Simulation summary

| crystal | space group | system | functional | remark | result |
|---|---|---|---|---|---|
| wurtzite AlN | P63mc, no. 186 | (Y_Al + V_N) complex, charge -2, spin 1/2, about Cs symmetry, nucleus: Al with 4 N at 1.86 to 1.90 Å, 5.3 Å from the atom with the most spin, mean of 2 alike | DFT-HSE06 | - | quadrupole coupling eQVzz/h of ²⁷Al -3.14 MHz; field-gradient asymmetry η 0.66; net spin on the atom (in its Voronoi cell) 0.012 electrons; net s spin on the atom (in its PAW sphere) 0.004 electrons; net p spin on the atom (in its PAW sphere) 0.005 electrons; net d spin on the atom (in its PAW sphere) 0.001 electrons |
| Si-I | - | (Te_Si + Zn_Si) complex, charge +1, spin 1/2, about Cs symmetry, nucleus: Si with 3 Si at 2.32 to 2.36 Å and 1 Zn at 2.39 Å, with the most spin, mean of 2 alike | DFT-HSE06 | probably depends on the cell's size; the isotropic part lacks core polarization | principal ²⁹Si hyperfine value (smallest in size) -22.6 MHz; principal ²⁹Si hyperfine value (middle in size) -23.7 MHz; principal ²⁹Si hyperfine value (largest in size) -84.3 MHz |
| rutile O2Sn | - | W_Sn, charge +1, spin 1/2, about D2h symmetry, nucleus: O with 1 W at 1.99 Å and 2 Sn at 2.10 to 2.11 Å, 1.99 Å from the atom with the most spin, mean of 4 alike | r²SCAN on HSE06 geometries | sensitive to the k-mesh | quadrupole coupling eQVzz/h of ¹⁷O 3.75 MHz; net spin on the atom (in its Voronoi cell) 0.033 electrons |
| a-InGaO (In:Ga = 1:2) | - | O atom (bonded to 3 Ga at 1.87 to 2.02 Å), quenched sample no. 6, free of defects | HSE06 on r²SCAN geometries | such values missed their lab check; a learned potential made the glass | quadrupole coupling C_Q of ¹⁷O 5.55 MHz |
| Si–C bond breaking by HF molecules in aqueous solution for Si(OH)3–CF3, a cluster model of an unexposed or plasma-treated low-k dielectric film | - | associative attack at 1 molar etchant, with 3 more water molecules included explicitly | r²SCAN-D4/SMD//B3LYP-D4 | this method missed its lab check | Gibbs energy of the reactant complex relative to the separated reactants (25 °C) 10.8 kJ/mol; Gibbs energy of the first transition state relative to the separated reactants (Si-F forms and 2 H transfers, 25 °C) 25.7 kJ/mol; Gibbs energy of the intermediate relative to the separated reactants (adduct, 25 °C) -4.5 kJ/mol; Gibbs energy of the second transition state relative to the separated reactants (Si-C breaks and 3 H transfers, 25 °C) 74.3 kJ/mol; Gibbs energy of the product complex relative to the separated reactants (25 °C) -126.4 kJ/mol |
| a-GeSe2 | - | reaction Ge-Se + NH3 → Ge-NH2 + H-Se of one molecule with one Ge-Se bond, for one 2.37 Å Ge–Se bond chosen for its low-energy transition state, attacked Ge coordinated by 4 Se, leaving Se by 2 Ge, Ge–Se–Ge angle 101° | r²SCAN+rVV10 | this method missed its lab check on reaction energies; a learned potential made the glass | reaction energy (from the free gas and the empty glass, negative if favourable) 0.22 eV |
| SiO2 on (1-100) 4H-SiC | - | Si atom (bonded to 3 C at 1.87 to 1.93 Å and 1 Si at 2.51 Å; 1.9 Å from the defect's centre; 5.4 Å into the 4H-SiC from the interface) at a C vacancy (charge -2; 5.6 Å into the 4H-SiC from the interface) in a stack | r²SCAN ΔSCF on HSE06 geometries | atoms' shifts narrowly missed their lab check; one small model of the interface; the frozen core made Si's shifts 12% too large in test molecules | core-level Si 2p binding-energy shift (relative to the mean line inside the 4H-SiC without the defect) -1.92 eV |
| α-cristobalite SiO2(101) slab bearing 4.9 single silanols (≡Si-OH) per square nanometer of surface | - | band of the Si-O stretch of OH bonded to Hf and Si (mixed with the bend of OH bonded to Si; motion of the slab's own bonds; 2 modes per cell) at the reacting site after the step O-HfCl3* + H2 → O-HfHCl2* + HCl (earlier: HfCl4 binds at O-H and loses Cl as HCl), in-plane cell area of 1.6 nm² | r²SCAN+rVV10 | the product may have lower forms; less sure, as it couples to atoms that were held | share of the named motion in the band 34 % |
| diamond (C) | - | (S_C + S_C) complex, Cs-symmetric defect, net charge -1 | PBEsol at r²SCAN's lattice | - | mean distance from S to 2 C neighbours (for the defect's S) 1.657 Å |
| the reaction HCOOH* → HCOO* + H* on Ru(0001) precovered with 2.9 tmm per nm² | - | 1.02 nm² cell, tmm: trimethylenemethane | rev-vdW-DF2 | this method missed its lab check on clean surfaces' barriers; the barrier may be too high, as the path starts above the reactants' lowest state | activation barrier from the adsorbed reactant 0.44 eV; reverse activation barrier from the separately adsorbed products 1.39 eV; energy of the transition state less that on the clean surface, both relative to the gas 0.45 eV |
| BiSbTe3 | P2/m | Mg on Sb's site, an ordered alloy | r²SCAN+rVV10 | - | Bader charge of the Mg atom (defect charge -1) 1.61 e |
| (001)-(2×1) surface of Ge, clean away from the reaction site | - | reaction CH2* → CH* + H* (decomposition of an adsorbed fragment; the group's H moves to a surface Ge atom that is two bonds from its site) bridging the two atoms of one dimer (Ge and Ge), A = 2.56 nm² per surface cell | rev-vdW-DF2//r²SCAN+rVV10 | not checked against measurements; the initial surface has a lower form; the surface rearranged as it relaxed | reaction energy (to the product, at the best site found) 0.70 eV |
| splitting of surface-bound TaF5 into adsorbed TaF4 and one fluorine adatom on the silicon-terminated (10-12) face of TaSi2 precovered with 13.8 hydrogen atoms per square nanometer | - | in-plane cell area 1.53 nm² | optB88-vdW//rev-vdW-DF2 | the same calculation in rev-vdW-DF2 missed its lab check on clean surfaces' barriers; the layer rearranges into a higher form than its reference, and a lower one may exist; it binds differently on the clean surface | energy of the transition state less that on the clean surface, both relative to the gas 0.56 eV |
| the reaction cyclo[CH(CH3)CH2CH2CH2CH2]* → cyclo[C(CH3)CH2CH2CH2CH2]* + H* on Si-terminated HfSi(210) (axes b < c < a) | - | - | harmonic transition-state theory on r²SCAN+rVV10//rev-vdW-DF2 | the same calculation in rev-vdW-DF2 missed its lab check on barriers | log10 of the forward rate constant in s⁻¹ (200 °C) 2.2; log10 of the forward rate constant in s⁻¹ (300 °C) 3.9; log10 of the forward rate constant in s⁻¹ (400 °C) 5.1; log10 of the backward rate constant in s⁻¹ (300 °C, per site at unit coverages) 8.7; log10 of the reaction probability per collision from the gas (300 °C) -7.1 |
| bare (-111) surface of monoclinic HfO2 | - | C atom (bonded to H and 2 C, and to Hf of the surface; one of 3 alike) of intact adsorbed MgCp2, at a coverage of 0.76/nm² | r²SCAN+rVV10 | partly dissociated, with a bond stretched by over 18% | bond length C-H 1.08 Å; shortest bond length C-C 1.41 Å; longest bond length C-C 1.42 Å; bond length C-Hf (to the surface) 2.69 Å; height above the adsorbate-free surface's top heavy atom 1.4 Å |
| polar-oriented GaN with SiO2 overlayers | - | O atom (bonded to 4 Ga at 1.91 to 2.08 Å; 0.2 Å from the defect's centre; 1.4 Å into the GaN from the interface at the Ga face (0001) of GaN) at an N vacancy (charge +3; 1.3 Å into the GaN from the interface at the Ga face (0001) of GaN) in a stack | r²SCAN ΔSCF on HSE06 geometries | atoms' shifts narrowly missed their lab check; one small model of the interface; includes a wider rearrangement of the stack; atoms move off their sites; not converged with the cell's size | core-level O 1s binding-energy shift (relative to the same atom without the defect) 2.78 eV |
| Ga(CH3O)(CH3)2 + CH3OH → Ga(CH3O)2(CH3) + CH4 TS (protolysis, gas phase) | - | on the singlet potential energy surface | ωB97X-D3(BJ) | - | magnitude of the imaginary frequency 1389 cm-1; Ga-H distance (additional bond between the two reactants) 1.86 Å; Ga-H Mayer bond order (additional bond between the two reactants) 0.13; total Hirshfeld charge on the first reactant's atoms 0.05 e |
| NH2 adsorbed on chlorinated α-Al2O3(0001), with 5.1 terminal Cl and 5.1 bridging OH per nm² | - | coverage 0.73 per nm², intact | ωB97M-V//r²SCAN+rVV10 | not checked against measurements; at best metastable, as a reacted form is lower in r2SCAN+rVV10 | adsorption energy (negative if bound) -1.08 eV |
| aqueous conversion of [Fe(C3H4N2)3(H2O)3]³⁺ (octahedral, sextet, ligand bound by 3 ring N, protonated at ring N ×3) to [Fe(C3H4N2)3(H2O)3]³⁺ (octahedral, doublet, ligand bound by 3 ring N, protonated at ring N ×3) | - | ligand, in any protonation state: imidazole | ωB97M-V/SMD//B3LYP-D4 with 12 explicit outer waters and a learned potential's vibrations | not checked against measurements; unsure by about 10 kJ/mol | standard Gibbs energy change at 25 °C 22.0 kJ/mol |
| Sr/1T-PtSe2 monolayer with one upper-face Se monovacancy (one Sr atom, no substrate) | - | relaxed adsorption geometry, approach from above, periodic sheet of 47 atoms | HSE06+rVV10 on r²SCAN+rVV10 geometries | - | highest filled level relative to the vacuum (on the atom's side) -5.07 eV; lowest empty level relative to the vacuum (on the atom's side) -4.11 eV |
| baddeleyite (O2Zr) | - | (Nb_Zr + F_i) complex, charge -2, spin 1, about C1 symmetry, nucleus: O with 2 Zr at 2.04 to 2.10 Å, 1 Nb at 2.18 Å and 1 F at 2.30 Å, 2.18 Å from the atom with the most spin | DD-PBE0 on HSE06 geometries | - | isotropic ¹⁷O hyperfine coupling a 0.63 MHz; axial ¹⁷O hyperfine coupling b (A∥ = a + 2b) 1.37 MHz; quadrupole coupling eQVzz/h of ¹⁷O 2.72 MHz; net spin on the atom (in its Voronoi cell) 0.043 electrons |
| the reaction Rh(acac)(CO)2* → Rh(acac)(CO)* + CO* on Rh(211) precovered with 5.6 Al per nm² | - | 1.78 nm² cell, acac: acetylacetonate | harmonic transition-state theory on RPBE//rev-vdW-DF2 | it may split as it lands; may be too fast, as any rise to the separated fragments isn't counted | log10 of the forward rate constant in s⁻¹ (200 °C) 8.7; log10 of the forward rate constant in s⁻¹ (300 °C) 9.4; log10 of the forward rate constant in s⁻¹ (400 °C) 9.9 |
| Al2MgO4 spinel | - | Ti_Al | DFT-r2SCAN | the spin is unsure | unpaired electrons (charge +1) 0.0; unpaired electrons (charge 0) 1; unpaired electrons (charge -1) 2; local moment on the Ti atom (charge 0, in its PAW sphere) 0.89 μB; local moment on the Ti atom (charge -1, in its PAW sphere) 1.62 μB |
| a-GaZnO (Ga:Zn = 1:5) | - | O atom (bonded to 4 Zn; 3.14 Å from the defect) at interstitial H (charge +1; as a hydroxyl; nearest metals Zn at 2.3 Å, Zn at 2.4 Å, Zn at 2.4 Å, Ga at 2.6 Å and Zn at 3.1 Å) | LAK on r²SCAN geometries | such values missed their lab check; a learned potential made the glass; includes a lasting rearrangement of the glass | quadrupole coupling C_Q of ¹⁷O 0.97 MHz |